First-principles data

formula, symmetry, functional, remark, formation energy [eV per atom]
ZrV2Te4, C2/m, DFT (r2SCAN), not the ground state; doubtful: it includes the strain energy of another functional's geometry, -0.70
Pt5Ni3, "Cmmm, No. 65", DFT (PBEsol), -, -0.07
PbHg4S3Se2, C2/m, DFT (PBEsol), -, -0.17
CaCoNiSi2, "Imma, No. 74", SCAN, doubtful: it includes the strain energy of another functional's geometry, -0.60
MnRuNi2Al4, "P4/mmm, No. 123", DFT (r2SCAN), -, -0.62
Fr2PdF5, P4/mmm, DFT (PBEsol), -, -2.13
MgLaNi2P2, "P-3m1, No. 164", OFR2, -, -0.94
Li2AgSb, "Amm2, No. 38", hybrid DFT (HSE06), doubtful: it includes the strain energy of another functional's geometry, -0.23